Simulation summary

B2GP-PLYP-D3(BJ)//ωB97X-D3(BJ) run on reaction HfHF(g) + e⁻ → HfF⁺(g) + H⁻(g) + e⁻ (remark: not checked against measurements) finished: 0 K thermochemical limit for the reaction = 9.19 eV